Formula  Symmetry  Case  Theory  Remark  Result
CGeSiSn  Cm  (001) in-plane biaxial strain of +3%  PET-MAD-S 1.6 (machine-learned potential)  -  energy difference ΔE with respect to the unstrained lattice 17.51 meV/atom; average in-plane stress (σxx + σyy)/2 (tensile > 0) 4.901 GPa
aluminum phosphate  P3_121  lattice fixed to that of FePO4  DFT (LDA)  doubtful  directional harmonic mean hole mass ⟨1/mh*⟩⁻¹ 3.382 m_0
Al2GaIn3N6  Cm  biaxially strained by +2.4% in the (001) plane, cell otherwise fixed  HSE06@PBE  -  theoretical VBM–CBM gap 1.78 eV
Pb3HfZrTiO9  P3m1  +2% biaxial strain in the (0001) plane, other dimensions held  revPBE  -  theoretical VBM–CBM gap 2.72 eV
GeSnV  Fdd2  -  DFT-r2SCAN  -  N(E) within ~0.2 eV of EF 0.277 states/eV per atom; near-EF spin polarization -12.50 %; largest single-site spin moment (m_max) 1.092 Bohr magnetons
CuO2Sn  P4/nmm  -  DFT (LDA)  -  volume per atom 13.5 Å3/atom
Mo4Cr2CN5  P3m1  -  SevenNet-0 (machine-learned potential)  -  ΔHf -0.38 eV/atom
Mo2STe7W2  Pm  -1% strain applied along the [100] axis  DFT (LDA)  doubtful  electron effective mass 0.53 m_0
Ni3PtSi4  Pm  +1.12% shear, axes [100] and [010]  DFT-PBE  -  mean distance to the closest neighbouring atom 2.322 Å; shortest center-to-vertex distance in the Ni coordination polyhedron 2.263 Å; longest Ni–X distance (X = first-shell neighbor) 2.802 Å
LaFeAl2O6  I-42m  -  WC  not the ground state  electron effective mass 2.03 m_0
CoPW  Pnma  +1.5% shear, axes [100] and [010]  SevenNet-l3i5 (machine-learned potential)  -  energy difference ΔE with respect to the unstrained lattice 0.327 meV/atom; shearing stress (τ) 0.582 GPa
VPt2Se6  -  sheet  vdW-DF-cx  -  N(E) within ~0.2 eV of EF 0.595 states/eV per atom; near-EF spin polarization 78.98 %; largest single-site spin moment (m_max) 1.417 Bohr magnetons
Ge5N8Sn  R-3m  (11-20) in-plane biaxial strain of -1.6%  DFT-r2SCAN  -  cell length a 5.843 Å; c lattice constant 14.36 Å; crystal density 6.885 g/cm^3; mean distance to the closest neighbouring atom 1.922 Å; shortest center-to-vertex distance in the Ge coordination polyhedron 1.865 Å; longest Ge–X distance (X = first-shell neighbor) 2.030 Å
CoNiRu  I4mm  lattice fixed to that of FeCoNi  DFT-r2SCAN  doubtful  net spin moment 0.77 μB per atom
SSeSn  -  atomically thin sheet  PET-OMat-S (machine-learned potential)  -  min. optical phonon freq. at Γ (imag. as negative) 129.9 1/cm
Al3InO8Zn2  R-3m  -  MACE-MPA-0 (machine-learned potential)  -  volume per atom 10.7 Å3/atom